Computed values

Crystal  Space group  System  Method  Result
Ta2Co  I4/mcm, No. 140  (211)-oriented surface, top layer Co, then Ta  DFT (r2SCAN)  Co surface-atom displacement along the outward normal, referenced to the slab center -0.05 angstrom
Na3OCl  Pm-3m  (110) surface, ending in half a plane of Na over NaOCl  DFT (r2SCAN)  Na surface-atom displacement along the outward normal, referenced to the slab center -0.61 angstrom
CoO2  C2/m, No. 12  (001)-oriented surface, top layer O, then Co  r2SCAN+U+rVV10  O surface-atom displacement along the outward normal, referenced to the slab center 0.02 angstrom
Ce3CI5  P-1, No. 2  (011)-oriented surface, top layer I, then I, I, Ce, Ce and CeI  DFT (r2SCAN)  I surface-atom displacement along the outward normal, referenced to the slab center 0.04 angstrom
Sr2Rh  Fm-3m  (110) surface, ending in Sr2Rh over Sr2Rh  DFT (r2SCAN)  Sr surface-atom displacement along the outward normal, referenced to the slab center 0.03 angstrom; Rh surface-atom displacement along the outward normal, referenced to the slab center -0.26 angstrom
MnTe2S6  C2/m, No. 12  (10-1)-oriented surface, top layer half a layer of S, then half a layer of Te, half a layer of S, half a layer of Mn, half a layer of S, half a layer of Te, half a layer of S and S  r2SCAN+rVV10  S surface-atom displacement along the outward normal, referenced to the slab center 0.00 angstrom
AgMoO2(PO4)  P21/c, No. 14  (001)-oriented surface, top layer Ag (out of AgO2), then half a layer of O, O, 2 O (out of AgO2) and AgMo2OP  DFT (r2SCAN)  Ag surface-atom displacement along the outward normal, referenced to the slab center -0.54 angstrom
CsBrF  I4/mmm  (101) surface, ending in Cs over F  r2SCAN+rVV10  Cs surface-atom displacement along the outward normal, referenced to the slab center -0.23 angstrom
LaCrAsO  P4/nmm, No. 129  (100)-oriented surface, top layer LaCrAsO, then LaCrAsO  DFT (r2SCAN)  La surface-atom displacement along the outward normal, referenced to the slab center -0.17 angstrom; Cr surface-atom displacement along the outward normal, referenced to the slab center -0.38 angstrom; As surface-atom displacement along the outward normal, referenced to the slab center -0.14 angstrom; O surface-atom displacement along the outward normal, referenced to the slab center 0.01 angstrom
BiInS3  Pnma, No. 62  (102)-oriented surface, top layer S, then Bi  r2SCAN+rVV10  S surface-atom displacement along the outward normal, referenced to the slab center -0.03 angstrom
SnS2  P63/mmc, No. 194  (0001)-oriented surface, top layer S, then Sn  r2SCAN+rVV10  S surface-atom displacement along the outward normal, referenced to the slab center 0.01 angstrom
Sn3Te4  R-3m, No. 166  (01-12)-oriented surface, top layer half a layer of Te, then Sn, half a layer of Te and Sn  r2SCAN+rVV10  Te surface-atom displacement along the outward normal, referenced to the slab center 0.29 angstrom